First-principles data

| Crystal | Symmetry | System | Theory | Remark | Result |
|---|---|---|---|---|---|
| the reaction NbI* → Nb* + I* on Si-terminated NbSi2(10-12) | - | - | harmonic transition-state theory on r2SCAN+rVV10//rev-vdW-DF2 | the same calculation in rev-vdW-DF2 missed its lab check on barriers | log10 of the forward rate constant in s⁻¹ (200 °C) 3.8; log10 of the forward rate constant in s⁻¹ (300 °C) 5.3; log10 of the forward rate constant in s⁻¹ (400 °C) 6.3 |
| amorphous 4:2:3 indium-gallium-zinc oxide | - | O atom (bonded to 4 In; 3.37 Å from the defect) at an O vacancy holding one H (charge +1; as H on metal; the missing O was bonded to 3 In and 1 Zn; nearest metals In at 2.1 Å, In at 2.3 Å, Zn at 2.4 Å, In at 2.7 Å and Zn at 3.1 Å) | LAK on r2SCAN geometries | such values missed their lab check; a learned potential made the glass | quadrupole coupling C_Q of ¹⁷O 2.44 MHz |
| monoclinic ZrO2(-111) with a bridging hydroxyl coverage of 4.5 OH/nm² | - | reaction O-H* + O-Zr(NMe2)3* → (O)2Zr(NMe2)2* + HNMe2 (later ligand exchange; following O-H* + Zr(NMe2)4 → O-Zr(NMe2)3* + HNMe2; the grafted Zr is bonded to two O of the surface), surface supercell of 1.33 nm² | RPBE//r2SCAN+rVV10 | not checked against measurements; other bonds change too | reaction energy (to the separated products) 0.32 eV; desorption energy of the gaseous product 0.15 eV |
| gas-phase reaction VCl2 → VCl + Cl | - | - | ωB97M(2)//PBE0-D3(BJ) | - | bond dissociation enthalpy at 298 K 469.9 kJ/mol |
| ZnO | - | substitutional aluminum on the zinc site (Al_Zn), q = +1, without phonon-carrier scattering, orientational average | PBEsol (partly with r2SCAN force constants) + T-matrix and Boltzmann transport | the same calculation in r2SCAN missed its lab check on dopants that give free carriers; the defect's scattering is probably a little low | lattice thermal conductivity at 300 K (1e17 defects/cm³) 46.4 W/(m K); lattice thermal conductivity at 300 K (1e18 defects/cm³) 46.3 W/(m K); lattice thermal conductivity at 300 K (1e19 defects/cm³) 45.4 W/(m K); lattice thermal conductivity at 300 K (1e20 defects/cm³) 38.8 W/(m K); lattice thermal conductivity at 300 K (1e21 defects/cm³) 20.4 W/(m K) |
| ZrAl3 (103) surface | I4/mmm | outer planes as cut: Al/Al/Al/Al at depths of 0.0/0.4/0.8/1.2 Å, number 1 by rising energy of 2 such terminations, which differ deeper down, axes: 4.0 × 4.0 × 17.3 Å | r2SCAN+rVV10//rev-vdW-DF2 | not checked against measurements | surface energy (at mid-range chemical potentials) 1.76 J/m² |
| adsorbed AlBr2I on Al-terminated Al3Ti(110) | - | - | rev-vdW-DF2 | this method missed its lab check | adsorption energy (negative if bound) -2.28 eV; formation energy (against Al(s), HBr(g), HI(g) and H2(g)) -5.18 eV |
| clean (0001) facet of Ru | - | bis(ethylcyclopentadienyl)ruthenium adsorbed on a full inhibitor layer of hexanethiol (bound by HexSH → C6H13S* + ½ H2; 5.7 per nm²), less one molecule per cell,, supercell area of 1.57 nm² | r2SCAN+rVV10 | not checked against measurements | molecular adsorption energy (negative if bound) -0.56 eV |
| gaseous SiEt2 | - | name: diethylsilicon | ωB97X-D3(BJ) | - | zero-point energy 3.531 eV |
| free-standing α-PbO2-type (Pbcn) SnO2(100) slab with 6 cation layers | - | indices in the a, b, c = 4.7, 5.7, 5.2 Å setting, adsorbate-free | r2SCAN+rVV10 | not checked against measurements | mean bond length in cation layer 1 (counted from the surface, mean of both faces) 2.022 Å; mean bond length in cation layer 2 (counted from the surface, mean of both faces) 2.060 Å; mean bond length in cation layer 3 (counted from the surface, mean of both faces) 2.063 Å |
| HfSi (101) surface | Pnma | outer planes as cut: Si/HfSi/Hf/Hf at depths of 0.0/0.4/1.5/1.9 Å, axes: 6.9 × 3.8 × 5.2 Å | rev-vdW-DF2 | not checked against measurements | work function 4.78 eV |
| cuprite (Cu2O) | - | substitutional silver on the copper site (Ag_Cu), chemical potentials referenced to the elemental phases | rev-vdW-DF2 with HSE06 band edges | not converged with the cell's size; not checked against measurements | formation energy with Fermi level in mid gap 0.60 eV; most stable charge with Fermi level in mid gap 0.00 e |
| third transition state in the aqueous cleavage of the Ge-O bond of Ge(OH)3-OGe(OH)3 (a cluster model of GeO2) by two HF | - | 3 further explicit waters, etchant at 1 mol/L, its parts already together, associative path; at this point: Ge-O breaks | ωB97M-V/SMD//B3LYP-D4 | - | Ge-O Wiberg bond order (bond to the leaving group) 0.12; intrinsic atomic orbital charge on the central Ge 1.82 e; intrinsic atomic orbital charge on the leaving O -0.85 e |
| fluorinated β-Ga2O3(010) with 11.6×10¹⁴ F/cm² | - | ligand transfer F* + AlCl(CH3)2 → CH3* + AlFCl(CH3), which hands CH3 to a top Ga atom (originally bonded to 3 F and 2 O), cell area 1.37 nm² | RPBE//r2SCAN+rVV10 | not checked against measurements; the surface is metastable, as it has a lower form | adsorption energy before reaction (negative if bound) -0.74 eV; reaction energy (from the separated reactants to the separated products) -1.32 eV; reaction energy (from the separated reactants to the adsorbed products, before desorption) -0.91 eV; desorption energy of the gaseous product -0.41 eV |
| a-HfO2 (6.7 OH/nm²) | - | reaction [C2H5S]* + HfCp(NMe2)3 → NMe2* + [C2H5S]Hf(C5H5)(NMe2)2 (HfCp(NMe2)3 = (cyclopentadienyl)tris(dimethylamido)hafnium) at a full inhibitor layer of ethanethiol (bound by EtSH + OH* → C2H5S* + H2O; 3.3 per nm²), less one molecule per cell,, 1.19 nm² surface unit cell, gas-phase pressure of 10 Pa | transition-state theory on ωB97M-V//r2SCAN+rVV10 | not checked against measurements; one patch of a glass that a learned potential made; the separated products may be too high; with estimated vibrations | Arrhenius activation energy of desorption of the gaseous product (250 °C) 1.30 eV; log10 of the rate constant of desorption of the gaseous product in s⁻¹ (250 °C) 10.7 |
| an O vacancy near the interface of Al2O3 on Al0.25Ga0.75N(0001) | - | 1.1 Å into the amorphous Al2O3 from interface 2, the N face, (000-1), of Al0.25Ga0.75N against Al2O3, at a site bonded to 3 Al | hybrid DFT (HSE06) | one site in one model; one charge is only metastable; the glass itself may hold the carrier; the defect moves or rebonds away from this site; this method missed its lab check | transition level above valence band of Al0.25Ga0.75N (0/-1) 3.99 eV; transition level below conduction band of Al0.25Ga0.75N (0/-1) -0.28 eV; transition level above valence band of amorphous Al2O3 (0/-1) 4.93 eV; transition level below conduction band of amorphous Al2O3 (0/-1) 0.51 eV |
| amorphous 1:1:2 indium-gallium-zinc oxide | - | Ga atom (neighbours O at 1.77, 1.78 and 1.83 Å; nearest metal Ga at 2.90 Å; 2.96 Å from the defect) at an O vacancy (charge +2; the missing O was bonded to 1 In, 1 Ga and 2 Zn; nearest metals Zn at 2.4 Å, In at 2.5 Å, Zn at 2.7 Å, Zn at 2.9 Å and Ga at 3.0 Å) | r2SCAN ΔSCF | not checked against measurements; a learned potential made the glass; includes a lasting rearrangement of the glass; without the cell's charged background, about 0.2 eV higher per unit of positive charge | core-level Ga 2p binding-energy shift (relative to its element's mean in the defect-free film) 1.03 eV |
| Si | Fd-3m | interstitial K at the Frank partial of interstitial type, Burgers vector 1/3⟨111⟩, line along ⟨110⟩, fault plane (111), core structure: 5/7 ring, with every atom fourfold, one defect per 15.4 Å of line | HSE06 on r2SCAN geometries | the same calculation in r2SCAN missed its lab check | binding energy to the dislocation (positive if they attract, Fermi level at mid-gap, charge 0 at the core and +1 in the bulk) 2.76 eV; binding energy to the dislocation (positive if they attract, charge +1) 2.61 eV |
| surface reaction H2O(ads) + F(ads) → HF(ads) + OH(ads) on Co(0001) | - | - | RPBE//rev-vdW-DF2 | not checked against measurements | reaction energy (each species adsorbed separately) 0.13 eV |
| a-InGaZnO4 obtained at a quenching rate of 270 K ps⁻¹ | - | Ga atom (bonded to 4 O; 2.78 Å from the defect) at an O vacancy (charge 0; the missing O was bonded to 3 In and 1 Ga; nearest metals In at 1.5 Å, In at 2.1 Å, In at 2.4 Å, Ga at 2.8 Å and In at 3.7 Å) | DFT (r2SCAN) | not checked against measurements; a learned potential made the glass; with the core hole its sign may differ | initial-state Ga 1s binding-energy shift (relative to its element's mean in the defect-free film) 0.43 eV; initial-state Ga 1s binding-energy shift (relative to the same atom without the defect) -0.17 eV |
| the reaction AlI4* → AlI3* + I* on Al-terminated θ-CuAl2(001) | - | - | harmonic transition-state theory on rev-vdW-DF2 | this method missed its lab check on barriers | log10 of the backward rate constant in s⁻¹ (300 °C, per site at unit coverages) 11.3 |
| clean TiN(100) | - | reaction [C5H4N]* + Ru(PhEt)(Et-chd) → [C5H4N]Ru(PhEt)* + Et-chd (Ru(PhEt)(Et-chd) = (1-ethyl-1,4-cyclohexadiene)(ethylbenzene)ruthenium) at a full inhibitor layer of pyridine (bound by pyridine → C5H4N* + ½ H2; 4.5 per nm²), less one molecule per cell,, supercell area of 1.78 nm² | optB88-vdW//r2SCAN+rVV10 | not checked against measurements; from a constrained structure, not a true saddle; its electronic state is in doubt | activation barrier (from the adsorbed state) 5.18 eV |
| Ni2In3 | P-3m1 | - | r2SCAN + Boltzmann transport | this method missed its lab check | phonon-limited resistivity at 295 K (along a) 6.38 μΩ cm; phonon-limited resistivity at 295 K (along c) 9.38 μΩ cm; phonon-limited resistivity at 295 K (averaged over directions) 7.14 μΩ cm |
| H-covered Si(001)-2×1, with one Ge atom just under the site | - | reaction GeH4(g) + H* → GeH3* + H2(g) (exchange with a surface group; the molecule's Ge atom gives one of its own H atoms to the leaving group, and takes the surface's) at a surface Si atom, surface supercell of 2.36 nm² | transition-state theory on r2SCAN+rVV10 | not checked against measurements; a lower path may exist | log10 of the rate of crossing the barrier in s⁻¹ (from the gas at 1 Torr, per free site, 400 °C) -9.4; log10 of the rate of crossing the barrier in s⁻¹ (from the gas at 1 Torr, per free site, 600 °C) -6.1; log10 of the rate of crossing the barrier in s⁻¹ (from the gas at 1 Torr, per free site, 800 °C) -3.9; log10 of the rate of crossing the barrier in s⁻¹ (from the gas at 1 Torr, per free site, 1000 °C) -2.4 |